{"formula": "orthorhombic VMnB₂ (vanadium manganese boride)", "sg": "Amm2", "case": "(010) surface plane, 9.0 Å film", "xc": "PBEsol", "surface energy [J/m2]": 4.43}
{"formula": "monoclinic TiSnSe₄ (titanium tin selenide)", "sg": "C2/m", "xc": "PBE+D3(BJ)", "density of states within about 0.2 eV of the Fermi level [states/eV per atom]": 0.348}
{"formula": "SnSiS2Se2", "sg": "Pm", "case": "neutral S vacancy (next to 2 Si and 1 Sn), 24-atom cell, from the pure elements", "xc": "LDA", "remark": "doubtful: it includes the strain energy of another functional's geometry", "formation energy [eV]": 1.54}
{"formula": "SrAlSi", "sg": "P-6m2", "case": "Ga substituting for Al, 1 in 8", "xc": "r2SCAN", "density of states within about 0.4 eV of the Fermi level [states/eV per atom]": 0.357}
{"formula": "trigonal GeSi₂", "sg": "P3m1", "case": "phosphorus dopant on a silicon site (site 1 of 8), 1 in 32", "xc": "PET-MAD-S 1.6 (machine-learned potential)", "substitution energy [eV]": 0.26}
{"formula": "trigonal ordered WS₁.₅Te₀.₅", "sg": "P3m1", "case": "neutral missing tungsten atom (next to 3 S and 3 Te), 24-atom cell", "xc": "r2SCAN+rVV10", "calculated gap between filled and empty levels [eV]": 0.000}
{"formula": "In2GaSb3", "sg": "P3m1", "xc": "PBEsol", "lattice constant a [Å]": 4.517, "lattice constant c [Å]": 11.08, "density [g/cm³]": 5.637, "mean distance to the nearest neighbour [Å]": 2.735, "shortest distance between two atoms [Å]": 2.652}
{"formula": "B2 AlNi (110) surface", "case": "6.1 Å film", "xc": "PBE", "surface energy [J/m2]": 1.75}
{"formula": "Mg3ZnO4", "sg": "R-3m", "case": "(11-20) surface, 7.5 Å film", "xc": "PBEsol", "mean distance to the nearest neighbour [Å]": 2.035, "distance between the film's outermost nuclei [Å]": 5.927, "shortest distance between two atoms [Å]": 1.981}
{"formula": "Ni₂ZnGa intermetallic", "case": "(110)-oriented film, about 8 Å thick", "xc": "PBE", "density of states within about 0.2 eV of the Fermi level [states/eV per atom]": 0.534}
{"formula": "orthorhombic ordered WGe₀.₇₅Si₁.₂₅", "sg": "Amm2", "case": "neutral missing silicon atom (next to 1 Ge, 4 Si and 5 W), 24-atom cell, from the pure elements", "xc": "r2SCAN+rVV10", "remark": "doubtful: it includes the strain energy of another functional's geometry", "formation energy [eV]": 2.70}
{"formula": "monoclinic GeNaO₅Ta", "sg": "C2/c", "case": "neutral missing oxygen atom (next to 1 Ge and 1 Ta), 32-atom cell", "xc": "PBE0@PBE", "calculated widest gap near the Fermi level [eV]": 4.776, "calculated gap between filled and empty levels [eV]": 4.776}
{"formula": "ZrNbSi2", "sg": "Pmc21", "case": "Sc substituting for Zr, 25% Sc", "xc": "PBE", "lattice constant a [Å]": 3.755, "lattice constant b [Å]": 5.187, "lattice constant c [Å]": 6.788, "mean distance from the doped site to its 7 nearest neighbours [Å]": 2.719, "change in volume per atom [%]": -0.239}
{"formula": "tetragonal Nb₃B₂ (niobium boride)", "sg": "P4/mbm", "xc": "optB88-vdW", "density of states within about 0.4 eV of the Fermi level [states/eV per atom]": 0.312}
{"formula": "Al2PAs", "sg": "R3m", "case": "(11-20) surface, 3.9 Å film", "xc": "PBEsol", "mean distance to the nearest neighbour [Å]": 2.332, "distance between the film's outermost nuclei [Å]": 2.567, "shortest distance between two atoms [Å]": 2.298}
{"formula": "orthorhombic PdNiGe (palladium nickel germanide)", "sg": "Amm2", "case": "(010) surface plane, 11.1 Å film", "xc": "MACE-MPA-0 (machine-learned potential)", "surface energy [J/m2]": 1.43}